Calculated properties

r2SCAN+rVV10 with HSE06 band edges run on Pbam Pb3O4(100) on Pn-3m SiC2N4(110) finished: valence band offset (film relative to the substrate) = 0.644 eV, conduction band offset (film relative to the substrate) = -3.18 eV
r2SCAN+rVV10 with HSE06 band edges run on orthorhombic yttrium fluoride (010) on cubic aluminum phosphide (110) finished: valence band offset (film relative to the substrate) = -5.59 eV, conduction band offset (film relative to the substrate) = 2.46 eV
r2SCAN+rVV10 with HSE06 band edges run on monoclinic Ba2Bi2O5 (100) on orthorhombic copper cadmium germanium sulfide (010) finished: valence band offset (film relative to the substrate) = -0.647 eV, conduction band offset (film relative to the substrate) = 0.385 eV
r2SCAN+rVV10 with HSE06 band edges run on tetragonal AgLaOS (102) on cubic indium phosphide (110) finished: valence band offset (film relative to the substrate) = -0.609 eV, conduction band offset (film relative to the substrate) = 0.403 eV
r2SCAN+rVV10 with HSE06 band edges run on tetragonal Si3Ge (112) [diamond structure (110)] on hexagonal molybdenum disulfide (0001) finished: valence band offset (film relative to the substrate) = 0.217 eV, conduction band offset (film relative to the substrate) = -0.404 eV
r2SCAN+rVV10 with HSE06 band edges run on R-3m CuAlO2(11-20) on P42/mnm TiO2(100) finished: valence band offset (film relative to the substrate) = 1.56 eV, conduction band offset (film relative to the substrate) = 1.68 eV
r2SCAN+rVV10 with HSE06 band edges run on orthorhombic BaPdS2 (110) on trigonal strontium metaantimonate (11-20) finished: valence band offset (film relative to the substrate) = 3.04 eV, conduction band offset (film relative to the substrate) = -0.609 eV
r2SCAN+rVV10 with HSE06 band edges run on C2/m SrBi2O4(100) on Pm-3m CsPbBr3(110) finished: valence band offset (film relative to the substrate) = -1.20 eV, conduction band offset (film relative to the substrate) = 1.31 eV